{"formula": "MnSc2HfSe6", "sg": "R-3", "xc": "r2SCAN+rVV10", "maximum atomic magnetic moment μ_max [Bohr magnetons]": 4.34, "magnetization [T]": 0.00, "FM stabilisation energy against the most favourable competing order [meV per magnetic atom]": -20}
{"formula": "Fe6ZnAlC2", "sg": "R-3m", "xc": "r2SCAN meta-GGA", "maximum atomic magnetic moment μ_max [Bohr magnetons]": 2.33, "magnetization [T]": 0.02, "unsigned degree of spin polarisation at E_F [%]": 6, "FM stabilisation energy against the most favourable competing order [meV per magnetic atom]": -80}
{"formula": "Lu4FeCo3C4", "sg": "Pmmm, no. 47", "xc": "DFT (PBEsol)", "volume per atom [Å^3/atom]": 14}
{"formula": "rock-salt LaO", "sg": "Fm-3m, no. 225", "xc": "r2SCAN meta-GGA", "mass per unit volume [g/cm³]": 7.54, "energy relative to competing phases [meV/atom]": 13, "cohesive energy per atom [eV atom⁻¹]": 6.44, "electronic density of states at the Fermi level N(E_F) [per eV per atom]": 0.52}
{"formula": "FeB4N4", "sg": "R-3m", "xc": "r2SCAN meta-GGA", "mass per unit volume [g/cm³]": 4.27, "energy relative to competing phases [meV/atom]": 203, "cohesive energy per atom [eV atom⁻¹]": 6.42, "electronic density of states at the Fermi level N(E_F) [per eV per atom]": 0.13}
{"formula": "(102)-oriented chalcopyrite MgSiN2 surface", "xc": "r2SCAN+rVV10", "surface energy [J m⁻²]": 2.6}
{"formula": "CoF2", "sg": "Pbcn, no. 60", "xc": "r2SCAN+rVV10", "ΔE_f [eV atom⁻¹]": -2.3, "lab value": "CoF2 (P42/mnm): formation enthalpy -661.1 kJ/mol (298 K)"}
{"formula": "(11-20)-oriented MgZnO2 surface", "sg": "P3m1, no. 156", "xc": "r2SCAN meta-GGA", "ionization potential [eV]": 5.8}
{"formula": "Co8(AsPO7)(P2O7)3", "sg": "P1, no. 1", "xc": "r2SCAN+U", "mass per unit volume [g/cm³]": 4.08, "energy relative to competing phases [meV/atom]": 8}
{"formula": "NiZrSnO6", "sg": "P312, no. 149", "xc": "r2SCAN+U+rVV10", "mass per unit volume [g/cm³]": 6.11}
{"formula": "Cu5TeS4", "sg": "P-3m1, no. 164", "xc": "r2SCAN+rVV10", "theoretical band gap E_g [eV]": 0.0}
{"formula": "ScTiMn3Ge", "sg": "P63mc", "xc": "DFT (PBEsol)", "volume per atom [Å^3/atom]": 13}
{"formula": "CoBe2Si", "sg": "I-4m2", "xc": "r2SCAN meta-GGA", "ΔE_f [eV atom⁻¹]": -0.2}
{"formula": "P3O7", "sg": "Pnma, no. 62", "xc": "r2SCAN+rVV10", "modulus of rigidity [GPa]": 29, "elastic modulus (E) [GPa]": 72}
{"formula": "YSe2F", "sg": "C2, no. 5", "xc": "r2SCAN+rVV10", "ΔE_f [eV atom⁻¹]": -2.4}
{"formula": "Mn2MoO5", "sg": "I41/amd, no. 141", "xc": "r2SCAN meta-GGA", "mass per unit volume [g/cm³]": 4.31, "energy relative to competing phases [meV/atom]": 120, "cohesive energy per atom [eV atom⁻¹]": 5.29}
{"formula": "SrCaAlAsO6", "sg": "Cm, no. 8", "xc": "r2SCAN meta-GGA", "mass per unit volume [g/cm³]": 5.19, "energy relative to competing phases [meV/atom]": 112, "cohesive energy per atom [eV atom⁻¹]": 5.40}
{"formula": "Fe3As2", "sg": "P-6m2", "xc": "r2SCAN+rVV10", "magnetic moment per atom [μ_B/atom]": 1.5}
{"formula": "MnRu3", "sg": "P63/mmc, no. 194", "xc": "r2SCAN meta-GGA", "mass per unit volume [g/cm³]": 11.03, "energy relative to competing phases [meV/atom]": 35, "cohesive energy per atom [eV atom⁻¹]": 5.56, "electronic density of states at the Fermi level N(E_F) [per eV per atom]": 0.71}
{"formula": "LiHg2InS4", "sg": "I-42m, no. 121", "case": "light: 638, lifetime: 1, gap: HSE06, bands: semilocal", "xc": "a photovoltaic cell's simulation (drift-diffusion, with HSE06's gap and AMSET on r2SCAN's bands)", "η_PV (638 nm laser illumination) [%]": 48.7, "V_oc under 638 nm laser irradiation [V]": 1.35, "zero-bias spectral responsivity (SR) at a laser wavelength of 638 nm [mA/W]": 441, "fill factor (FF) under a 638 nm laser [%]": 82}
{"formula": "Sr3BiN", "sg": "Pm-3m, no. 221", "case": "temperature: 900, bands: hse06", "xc": "Boltzmann transport with scattering in proportion to the density of states (r2SCAN's bands fitted to HSE06's, with spin-orbit coupling)", "Seebeck coefficient α (no doping, 900 K, 1/τ ∝ DOS) [uV/K]": 220}
{"formula": "(110)-oriented Ti4VNi2Cu surface", "sg": "P4/mmm, no. 123", "xc": "r2SCAN meta-GGA", "surface energy [J m⁻²]": 2.0}
{"formula": "Th4NiBC2", "sg": "Amm2, no. 38", "xc": "r2SCAN meta-GGA", "bulk elastic modulus [GPa]": 107}
{"formula": "AsTeSe2", "sg": "P1, no. 1", "xc": "HSE06 hybrid DFT", "theoretical smallest valence-to-conduction band separation at the same k-point [eV]": 1.52}
{"formula": "Ti6Fe7Zn5", "sg": "P-3m1, no. 164", "xc": "r2SCAN meta-GGA", "mass per unit volume [g/cm³]": 6.68, "energy relative to competing phases [meV/atom]": 31, "cohesive energy per atom [eV atom⁻¹]": 4.00, "electronic density of states at the Fermi level N(E_F) [per eV per atom]": 0.57}
{"formula": "(211)-oriented MnFe3 surface", "sg": "Fm-3m, no. 225", "xc": "r2SCAN meta-GGA", "surface energy [J m⁻²]": 2.2}
{"formula": "Cs4Cu5Al3F24", "sg": "C2/m, no. 12", "xc": "r2SCAN+U", "remark": "the magnetic order is undecided", "maximum atomic magnetic moment μ_max [Bohr magnetons]": 1.21, "magnetization [T]": 0.04, "FM stabilisation energy against the most favourable competing order [meV per magnetic atom]": -10.3}
{"formula": "KBiMgIrO6", "sg": "R3, no. 146", "xc": "HSE06 hybrid DFT", "volume per atom [Å^3/atom]": 13}
{"formula": "BiSbF", "sg": "P-1, no. 2", "xc": "r2SCAN+rVV10", "magnetic moment per atom [μ_B/atom]": 0.0}
{"formula": "PtTi4N3", "sg": "P63/mmc, no. 194", "xc": "r2SCAN meta-GGA", "mass per unit volume [g/cm³]": 8.05, "cohesive energy per atom [eV atom⁻¹]": 6.50, "electronic density of states at the Fermi level N(E_F) [per eV per atom]": 0.474}
{"formula": "CuMgMo2N3", "sg": "P3m1", "xc": "r2SCAN meta-GGA", "mass per unit volume [g/cm³]": 7.43, "energy relative to competing phases [meV/atom]": 55, "cohesive energy per atom [eV atom⁻¹]": 5.17, "electronic density of states at the Fermi level N(E_F) [per eV per atom]": 0.15}
{"formula": "ZnGaSe2", "sg": "Pm, no. 6", "xc": "r2SCAN+rVV10", "mass per unit volume [g/cm³]": 5.13, "energy relative to competing phases [meV/atom]": 53, "cohesive energy per atom [eV atom⁻¹]": 3.23}